First-principles data

Crystal, Case, Functional, Remark, Result
amorphous HfO2 with 6.7 OH groups/nm², "C atom (bonded to 3 H and C; one of 3 alike) of intact adsorbed GaEt3, coverage 0.84 per nm²", HSE06 ΔSCF on r2SCAN+rVV10 geometries, "its lab check passed, but had no case like this; one small patch, and a learned potential made the glass", "C 1s binding energy (referenced to the vacuum level of the adsorbate-free surface, calibrated to one measured line) 288.83 eV"
solid Ga2(hmds)2(Me)2(NH2)2, "molecular crystal, space group P21/c, 2 formula units per primitive cell", rev-vdW-DF2, -, average gallium–nitrogen bond length 1.985 angstrom; average gallium–carbon bond length 1.977 angstrom; closest approach of hydrogen atoms in different molecules 2.15 angstrom; minimum intermolecular C–H distance 2.81 angstrom; closest approach of carbon atoms in different molecules 3.79 angstrom
amorphous InGaZnO4 quenched at 270 K/ps, "O atom (bonded to 1 In, 1 Ga and 2 Zn; 3.63 Å from the defect) at an O vacancy holding two H (charge +2; as one H on metal and a hydroxyl; the missing O was bonded to 2 In and 1 Ga; nearest metals Ga at 1.8 Å, In at 2.4 Å, Zn at 2.9 Å, In at 3.0 Å and In at 3.7 Å)", HSE06 on r2SCAN geometries, such values missed their lab check; a learned potential made the glass, oxygen-17 quadrupolar coupling C_Q -3.05 MHz
clean (111) surface of copper, "reaction [C4H9S]* + AlCl3 → Cl* + [C4H9S]AlCl2 at a full inhibitor layer of butanethiol (bound by BuSH → C4H9S* + ½ H2; 6.1 per nm²), 1.48 nm² cell, gas at 10 Pa", transition-state theory on r2SCAN+rVV10, not checked against measurements; with estimated vibrations, "E_a(from adsorbed state, 250 °C) in the Arrhenius rate law 2.02 eV; log10 of the pre-exponential factor for the reaction from the adsorbed state in s⁻¹ at 250 °C 12.7; log10[k(250 °C)/s⁻¹] for the adsorbed precursor state reacting -6.7; lg(k_rev/s⁻¹), T = 250 °C 11.3; lg of the reactive collision probability at the surface at 250 °C -20.0"
Cl⁻ production by DEA to gas-phase TaCl3 with TaCl2 as the neutral fragment, -, ωB97M-V//ωB97X-D3(BJ), not checked against measurements; a ground state's spin is unsure; spin-contaminated, 0 K thermochemical limit for the reaction 1.38 eV
Al(N(CH3)2)(CH3)2 adsorbed on Al-terminated Al3Ta(110), -, rev-vdW-DF2, "this method missed its lab check on binding energies; some starts fell apart, so it may be short-lived", "harmonic ΔG_ads at 200 °C, 10 Pa -0.40 eV; harmonic ΔG_ads at 300 °C, 10 Pa -0.08 eV; harmonic ΔG_ads at 400 °C, 10 Pa 0.23 eV"
gas-phase oxidative addition Ir(acac)(cod) + HCl → IrH(acac)(cod)Cl, "acac: acetylacetonate, cod: 1,5-cyclooctadiene", transition-state theory with Eckart tunneling on PBE0-D3(BJ)//ωB97X-D3(BJ), the same calculation in ωB97M-V missed its lab check on rates; may be far slower at low pressure, log10 of the high-pressure-limit rate constant (cm³ molecule⁻¹ s⁻¹) at 100 °C -17.2; log10 of the high-pressure-limit rate constant (cm³ molecule⁻¹ s⁻¹) at 200 °C -16.4; log10 of the high-pressure-limit rate constant (cm³ molecule⁻¹ s⁻¹) at 300 °C -15.9; log10 of the high-pressure-limit rate constant (cm³ molecule⁻¹ s⁻¹) at 400 °C -15.5
pristine (110) facet of W, "ordered monolayer of the carboxylic acid C3H6O2 (R-COOH → RCOO* + ½ H2, R = ethyl), 4.72 molecules per nm², 1 per cell", rev-vdW-DF2, this kind of calculation missed its lab check; such changes were mostly too negative, work function change upon coating -2.14 eV
sandwich of non-crystalline Al2O3 between TiN(001) slabs (oxygen content raised by 5.2 atoms per nm²), O atom (bonded to 4 Al at 1.82 to 2.14 Å; 4.6 Å from the defect's centre; 4.0 Å into the amorphous Al2O3 from the electrode's outer plane) at an O vacancy (1.9 Å into the amorphous Al2O3 from the electrode's outer plane) in a stack, PBEsol ΔSCF on r2SCAN geometries, "atoms' shifts narrowly missed their lab check; one small model of the interface; the stack has a lower, rebuilt form; the oxide's binding energies are probably too high", "binding energy of the oxygen 1s core level from the Fermi energy, calibrated using one experimental line 531.64 eV"
F_O at the 180° domain wall on (010) in polar orthorhombic HfO2 (space group Pca2_1), "with the tetragonal pattern reversed and the polar layers in register, which is locally Pbca, charge +1, defect at (0.25, 0.25, 0.25) of the non-polar parent's cell, 4-fold O site, one defect per 53 Å² of wall, wall moving with oxygen crossing the cation plane", HSE06 on r2SCAN+rVV10 geometries, not checked against measurements, energy barrier for moving the defect-free domain wall over the same wall area 0.930 eV
technetium–lutetium neutral-atom pair in isolation, "lowest electronic state found, classical scattering by the repulsive part of the potential, by centre-of-mass energy", scalar-relativistic r2SCAN, not checked against measurements, transport cross section at 100 eV 4.58 Å²; transport cross section at 300 eV 3.11 Å²; transport cross section at 1000 eV 1.86 Å²; transport cross section at 3000 eV 1.05 Å²
pristine aluminum (111) substrate, "F atom (bonded to Al of the surface) of adsorbed atomic F, coverage 0.91 per nm²", r2SCAN ΔSCF on r2SCAN+rVV10 geometries, "its lab check passed, but had no case like this", binding energy E_b of the fluorine 1s level with respect to the Fermi energy after calibration to one experimental line 683.85 eV
Ni substituting for one Co atom at a depth of 0.1 Å in Co/Si-terminated CoSi(100), -, rev-vdW-DF2, this method missed its lab check on pure metals; the clean slab may be magnetic, "substitution energy (Ni taken from ferromagnetic solid Ni, Co returned to ferromagnetic solid Co) -0.32 eV"
monoclinic P21/c ZrO2 with 6.25% cation-site Gd doping and 1.56% of O sites vacant for charge compensation, "clamped to the polar phase's (111) plane at +2% biaxial strain, in its own lowest orientation, one quasi-random Zr30Gd2O63 cell", r2SCAN meta-GGA, not checked against measurements, total energy relative to the ferroelectric orthorhombic (Pca2_1) film -3.6 meV per formula unit
amorphous In-Ga-Zn oxide (In:Ga:Zn = 1:3:6), "Zn atom (bonded to 4 O; 3.45 Å from the defect) at interstitial H (charge -1; as H on metal; nearest metals Ga at 1.6 Å, Zn at 2.0 Å, Zn at 2.1 Å, Zn at 3.2 Å and Zn at 3.3 Å)", r2SCAN meta-GGA, such values missed their lab check; a learned potential made the glass; usually not the lowest form at this charge, ⁶⁷Zn quadrupole coupling constant (C_Q) -13.3 MHz; asymmetry parameter of the nuclear quadrupole interaction 0.86
(0001) surface of β-Si3N4 with NH2 and NH coverages of 6.0 and 6.0 nm⁻², "C atom (bonded to 3 H and Al; one of 3 alike) of intact adsorbed AlMe3, coverage 0.67 per nm²", r2SCAN on r2SCAN+rVV10 geometries, -, "Bader charge on C in the ground state -0.66 e; final-state Bader charge of C, including the core-hole charge -1.35 e; change in adsorbate Bader electron population from the ground state to the core-hole state (overestimates electron transfer) 0.07; range of initial-state C 1s core-level shifts among like atoms (max − min) 0.16 eV"
one F atom replacing one O atom in amorphous In-Ga-Zn oxide (In:Ga:Zn atomic ratio 2:1:1), "at an O site originally bonded to Ga at 1.86 Å, Ga at 1.88 Å, Zn at 2.10 Å, In at 2.14 Å", HSE06 hybrid DFT, a learned potential made the glass; not checked against measurements; one site in one model; in a larger cell the conduction band may take its electrons; includes a lasting rearrangement of the glass, E_c − ε(+/-) -1.49 eV
the reaction BO* → B* + O* on Ni/Si-terminated NiSi(111), -, harmonic transition-state theory on rev-vdW-DF2, "this method missed its lab check on barriers; the barrier may be too low, as DFT didn't follow the whole path", "log10 k_fwd (s⁻¹) at 200 °C -1.1; log10 k_fwd (s⁻¹) at 300 °C 1.4; log10 k_fwd (s⁻¹) at 400 °C 3.2; common logarithm of the rate constant of the back reaction in s⁻¹ per site, at 300 °C and unit coverages 1.5"
MAX-phase Ti2GeC, -, r2SCAN + Boltzmann transport with electron-phonon scattering, this method missed its lab check on Hall coefficients for a constant mean free path, "low-field Hall coefficient R_0 for H ∥ a at T = 295 K -1.71 ×10⁻¹⁰ m³/C; low-field ordinary R_H (295 K, H ∥ c) 0.131 ×10⁻¹⁰ m³/C; orientationally averaged weak-field ordinary Hall coefficient at 295 K -1.10 ×10⁻¹⁰ m³/C; Hall mobility μ_H limited by electron-phonon scattering (T = 295 K, from orientationally averaged quantities) 5.9 cm²/Vs"
Nb(110) whose terrace holds 3.3 F atoms per nm², "etch step *NbF2 + *F → NbF3(g) (the Nb is an adatom, and takes F from the terrace), 1.23 nm² cell", RPBE//r2SCAN+rVV10, not checked against measurements; the open-shell product is less sure, E_rxn to the isolated products 2.86 eV; product desorption energy 2.39 eV
gas-phase dissociation PHMe → PMe + H, -, B2GP-PLYP-D3(BJ)//ωB97X-D3(BJ), not checked against measurements, ΔE_diss(0 K) 3.11 eV
a-InGaZnO (In:Ga:Zn = 2:1:3), "O vacancy (charge +1; the missing O was bonded to 2 In and 2 Zn; nearest metals In at 1.9 Å, Zn at 2.1 Å, In at 2.4 Å, Zn at 2.5 Å and Zn at 3.5 Å)", HSE06 on r2SCAN geometries, not checked against measurements; a learned potential made the glass; this form is never the stable one in HSE06, "root-mean-square width of the entire electron spin resonance spectrum arising from indium, gallium and hydrogen hyperfine interactions 338.6 mT; second-moment width √M_2 of the full In, Ga and H ESR hyperfine envelope omitting the nucleus with the largest share of M_2 9.2 mT; spin delocalization (participation ratio, fraction of the ~160-atom cell) 0.041"
the gas-phase reaction BHCl2 → BCl + HCl, -, ωB97M-V//PBE0-D3(BJ), this method missed its lab check on main-group barriers, single-step activation enthalpy at 298 K 360.9 kJ mol⁻¹
gas-phase dissociation B(vinyl)3⁻ → B(vinyl)2 + C2H3⁻, -, ωB97M-V//ωB97X-D3(BJ), not checked against measurements, E_diss at 0 K 4.52 eV
clean GaN(000-1) with a 2×2 Ga-adatom reconstruction, "neutral Al atom on Ga's site, 1.05 nm² cell", HSE06-D3(BJ)//r2SCAN+rVV10, r2SCAN+rVV10 missed its lab check, "segregation energy from the sixth atomic layer to an adatom's place (negative if favourable) 0.27 eV; segregation energy, 6th atomic layer → 2nd atomic layer (negative = favourable) -0.05 eV; segregation energy from layer 6 to layer 4, negative if favorable -0.02 eV"
hydrogenated amorphous silicon nitride (SiN:H) with 20% H (modelled as Si44N62H26), "reaction Si-H + NH3 → Si-NH2 + H2 of one molecule with one Si-H bond, at one 1.49 Å bond picked for a low product, with the attacked Si bonded to 1 H and 3 N, and the leaving H to 1 Si, in the product", r2SCAN+rVV10, the glass is a bond-switching model; other bonds change too, net charge on the attacked Si by Bader partitioning 3.08 e; partial charge (Bader) on the molecule's N -1.66 e
a free-standing (001) film of 6 cation layers cut from polar orthorhombic (Pca21) Hf0.5Zr0.5O2, "polar axis c, Hf and Zr in alternate planes, with 1 × (O replaced by N on the positive face and H⁺ added on the negative face) per 26 Å² cell", r2SCAN+rVV10, "not checked against measurements; rough, as the bare film leaves this phase", "energy change ΔE on adding charges to the faces of the bare film by uptake of NH3 and loss of H2O (per pair, negative when favoured) 2.497 eV"
gaseous InMe(vinyl)⁻, "singlet, anion of: methyl(vinyl)indium", ωB97X-D3(BJ), -, zero-point energy correction 2.001 eV
Ta((CH3)3CN)(CH3NCH2)(N(CH3)2)2 adsorbed on Si-terminated TaSi2(10-12), -, rev-vdW-DF2, -, adsorbate net charge from Bader charge analysis -0.89 e; Δφ on adsorption at 2.04 nm² per adsorbate -1.11 eV; maximum harmonic vibrational wavenumber of the adsorbate 3070 1/cm
sapphire (Al2O3), "Hf(Al) defect, in its lowest form at each charge", HSE06 hybrid DFT, the supercell may bias an open shell's anisotropy; not checked against measurements, "strain derivative of the formation energy in charge state 0 under tensile biaxial strain in the (001) plane -376 meV/%; ∂E_form/∂ε for [100] uniaxial loading with free lateral relaxation, tensile strain positive, charge 0 -132 meV/%"
one Cu atom on free-standing graphene with a single C vacancy, -, RPBE on r2SCAN+rVV10 geometries, the same calculation in r2SCAN+rVV10 missed its lab check, "E_ads at the most favorable site, referenced to the isolated atom, positive for binding 3.01 eV; saddle-point energy for permeation relative to the free atom -1.82 eV; ΔE_min (ref. adatom on pristine sheet) -3.11 eV; energy of the penetration transition state referenced to the adatom on the pristine sheet -1.92 eV"
gas-phase dissociative electron attachment e⁻ + ZrEtCl3 → ZrEtCl2 + Cl⁻, -, PBE0-D3(BJ)//ωB97X-D3(BJ), not checked against measurements, 0 K thermochemical limit for the reaction 1.50 eV